Calculated properties

Calculations on a single Ir adatom at an A step (with a square microfacet) of Ti(0001) with GGA-PBEsol (remark: the adatom is metastable, as it's lower once it enters or rearranges the surface) yield a shortest distance to an Ti atom at the bottom of the step of 2.41 Å and a magnitude of the Hirshfeld-partitioned spin moment at the step foot of 0.00 Bohr magnetons.
Calculations on the reactant complex of the gas-phase ligand exchange Ni(acac)2 + SiCl4 → Ni(acac)Cl + SiCl3OC(CH3)(CHC(CH3)(O)) (triplet; acac: acetylacetonate) with PBE0-D3(BJ)//ωB97X-D3(BJ) (remark: not checked against measurements; a ground state's spin is unsure) yield a H_rel (298 K, separated reactants as zero) of -21.9 kJ/mol.
Calculations on a Zn atom (bonded to 4 O; 3.66 Å from the defect) at an O vacancy holding one H (charge -1; as H on metal; the missing O was bonded to 3 Ga and 1 Zn; nearest metals Ga at 1.6 Å, Ga at 1.7 Å, Ga at 2.3 Å, Zn at 2.6 Å and Ga at 3.4 Å) in amorphous GaZnO_x (Ga/Zn = 5/1) with r²SCAN (remark: such values missed their lab check; a learned potential made the glass; metals trap two of the electrons) yield a C_Q(⁶⁷Zn) of -17.3 MHz and an electric-field-gradient (EFG) asymmetry η of 0.68.
With rev-vdW-DF2, we obtain for SiH₂I₂* dissociation to SiHI₂* and H* on CH₃CH(CH₃)O-precovered (4.4 nm⁻²), Si-terminated C54-TiSi₂(111) (A = 1.36 nm²) (remark: this method missed its lab check on clean surfaces' barriers; the surface itself rearranges; the layer rearranges into a higher form than its reference, and a lower one may exist; the layer has a lower arrangement that the search missed; counts from the reactant's rearranged layer; the top may be too high, as its layer is in a higher form than the reactant's; the search may have missed a lower arrangement of the layer) a reverse activation energy relative to the separately adsorbed products of 1.57 eV.